Computed values

We ran hybrid DFT (HSE06) on the (001) surface plane of scheelite-type RbO4I (12.9 Å thick) (remark: doubtful: two programs disagree under PBEsol) and found that its calculated smallest direct gap is 4.790 eV.
We ran DFT (r2SCAN) on an Al-for-Ge substitution (AlGe) in Ca2GeS4 [Ama2] (substituted fraction x = 1/4) and found that its substitution energy is -0.41 eV.
When a neutral N vacancy (site 1 of 3) in In2Al2N3P [Pm] (32-atom cell) is calculated with r2SCAN+SOC, the density of states within about 0.4 eV of the Fermi level is 0.115 states/eV per atom.
We ran PBEsol+DMFT on the (001) surface plane of Fe2PdNi6 [C2/m] (21.4 Å thick) and found that its calculated band gap is 0.00 eV.
When the (100) surface of MoAl4 [I4/m] (16.4 Å film) is calculated with hybrid DFT (HSE06), the density of states within about 0.2 eV of the Fermi level is 0.341 states/eV per atom.
We ran DFT (r2SCAN) on the (010) surface plane of Ga2SSeTe [Cm] (9.7 Å thick) and found that its ionization energy is 5.71 eV.
When a Ta-for-In substitution (TaIn) in rock salt indium monotelluride (substituted fraction x = 1/16) is calculated with optB86b-vdW, the density of states within about 0.4 eV of the Fermi level is 0.451 states/eV per atom.
We ran AM05 on hexagonal Ti3Sn and found that its density of states within about 0.4 eV of the Fermi level is 1.231 states/eV per atom.
When AuAl [P63/mcm] is calculated with optB88-vdW, the density of states within about 0.4 eV of the Fermi level is 0.208 states/eV per atom.
When TaNb3P8 [P1] is calculated with MACE-MPA-0 (machine-learned potential), the transverse speed of sound in a polycrystal is 3.531 km/s and the elastic Debye temperature is 466.6 K.
We ran DFT (r2SCAN) on neutral interstitial Te (Te_i) in Cd6ZnSe3Te4 [P1] (28-atom simulation cell) and found that its largest shift of a host atom is 1.368 Å.
When a Cd-for-Ca substitution (CdCa) (next to 3 Ca, 1 Mg and 12 Pd) in Ca3MgPd8 [R3m] (substituted fraction x = 1/12) is calculated with HISS (remark: doubtful), the density of states within about 0.4 eV of the Fermi level is 0.356 states/eV per atom.
We ran DFT (r2SCAN) on Mg substituting for In (next to 3 As and 1 P) in CuPt-ordered In2PAs [R3m] (1 in 14) and found that its calculated widest gap near the Fermi level is 0.622 eV and its calculated gap between filled and empty levels is 0.000 eV.
When a neutral Pt-on-Co antisite (PtCo) (site 3 of 5) in Co5Pt7 [Cm] (36-site supercell, μ_Pt at the Pt-rich limit) is calculated with hybrid DFT (HSE06) (remark: doubtful: it includes the strain energy of another functional's geometry), the formation energy is -0.82 eV.
When the (001) surface plane of FeAlGe [P4/nmm] (5.5 Å thick) is calculated with DFT (r2SCAN), the mean distance to the nearest neighbour is 2.414 Å, the distance between the film's outermost nuclei is 3.054 Å and the shortest distance between two atoms is 2.374 Å.
We ran MS-B86bl on Ru2Co2NiAl5 [R-3m] (remark: doubtful: it includes the strain energy of another functional's geometry) and found that its formation energy is -0.71 eV/atom.
We ran DFT (PBEsol) on ordered Zn0.5Hg0.5Se [Cm] and found that its shear modulus (Hill average) is 19.17 GPa, its Young's modulus (Hill average) is 51.66 GPa, its highest zone-centre vibration of the computed cell is 208.4 cm⁻¹, its energy of mixing from ZnSe and HgSe in the P63mc structure is 20.39 meV/atom, its Poisson's ratio (Hill average) is 0.347 and its longitudinal speed of sound in a polycrystal is 3.442 km/s.
When ordered Lu2Sn0.5Ge0.5Te [I-4] is calculated with DFT (r2SCAN), the formation energy is -0.64 eV/atom.
We ran HSEsol on the (100) surface plane of Mn3Co4Ga [I4/mmm] (9.9 Å thick) and found that its net magnetic moment is 2.19 μB/atom.
When BaPb2SrO4 [Cmmm] is calculated with DFT (r2SCAN) (remark: doubtful), the mean electron effective mass is 0.18 m_e.
When a Se-for-O substitution (Se_O) in zircon scandium vanadate (substituted fraction x = 1/24) is calculated with r2SCAN+rVV10, the substitution energy is 5.06 eV.
When A15 Ta3Sn is calculated with rev-vdW-DF2, the density of states within about 0.4 eV of the Fermi level is 1.003 states/eV per atom.
We ran hybrid DFT (HSE06) on BaMgCdPAs [Cmc21] and found that its calculated band gap is 0.80 eV.
We ran DFT (r2SCAN) on the (11-20) surface plane of HgBiAs [R3m] (10.0 Å thick) and found that its electron affinity is 3.67 eV.
When a Sn-for-In substitution (SnIn) (site 1 of 3) in PdIn6 [P4/mmm] (substituted fraction x = 1/24) is calculated with r2SCAN+SOC, the density of states within about 0.4 eV of the Fermi level is 0.436 states/eV per atom.
We ran hybrid DFT (HSE06) on neutral Xe at an interstitial site (Xe_i) in Sc2AgSi2 [P4/mbm] (30-atom simulation cell, with respect to the elemental phases) (remark: doubtful: it includes the strain energy of another functional's geometry) and found that its formation energy is 6.64 eV.
We ran DFT (PBEsol) on the (100) surface plane of AlBAs2 [P-4m2] (9.1 Å thick) and found that its work function is 4.71 eV.
We ran vdW-DF on AuAgBiSe3 [P21/m] and found that its density of states within about 0.4 eV of the Fermi level is 0.395 states/eV per atom.
When BeCu2SnS4 [I-42m] is calculated with r2SCAN+D3(BJ)-ATM, the calculated widest gap near the Fermi level is 0.369 eV and the calculated gap between filled and empty levels is 0.369 eV.
When the (100) surface plane of SrAg3Ga2 [C2/m] (14.8 Å thick) is calculated with r2SCAN+SOC, the density of states within about 0.2 eV of the Fermi level is 0.387 states/eV per atom.
We ran vdW-DF-cx on MoNiP [Pnma] and found that its density of states within about 0.4 eV of the Fermi level is 0.754 states/eV per atom.
When the (100) surface plane of B5P2AsSb2 [C2] (11.5 Å thick) is calculated with DFT (PBEsol), the ionization energy is 4.81 eV.